Al(EtCp) adsorbed on Al-terminated NiAl(100) by detailed balance with unit sticking on rev-vdW-DF2 (remark: this method missed its lab check on binding energies; an adsorbate's ring lies on the surface, and has nearly left its metal) → log10 of the thermal desorption rate constant k_des in s⁻¹ at 200 °C -8.7, log10 of the thermal desorption rate constant k_des in s⁻¹ at 300 °C -3.8, log10 of the thermal desorption rate constant k_des in s⁻¹ at 400 °C -0.3
AlHI2 adsorbed on the Al/Cu-terminated (001) surface of η2-CuAl, indexed with b < c < a by detailed balance with unit sticking on optB88-vdW//rev-vdW-DF2 (remark: the same calculation in rev-vdW-DF2 missed its lab check on binding energies) → log10 of the thermal desorption rate constant k_des in s⁻¹ at 200 °C -6.8, log10 of the thermal desorption rate constant k_des in s⁻¹ at 300 °C -2.6, log10 of the thermal desorption rate constant k_des in s⁻¹ at 400 °C 0.3
Cu(acac)2 adsorbed on Al-terminated θ-CuAl2(001), acac: acetylacetonate by detailed balance with unit sticking on rev-vdW-DF2 (remark: this method missed its lab check on binding energies; the surface itself rearranges) → log10 of the thermal desorption rate constant k_des in s⁻¹ at 200 °C -29.0, log10 of the thermal desorption rate constant k_des in s⁻¹ at 300 °C -20.4, log10 of the thermal desorption rate constant k_des in s⁻¹ at 400 °C -14.5
tmeda adsorbed on Al-terminated Ni2Al3(10-11), tmeda: tetramethylethylenediamine by detailed balance with unit sticking on rev-vdW-DF2 (remark: this method missed its lab check on binding energies) → log10 of the thermal desorption rate constant k_des in s⁻¹ at 200 °C 2.7, log10 of the thermal desorption rate constant k_des in s⁻¹ at 300 °C 5.6, log10 of the thermal desorption rate constant k_des in s⁻¹ at 400 °C 7.5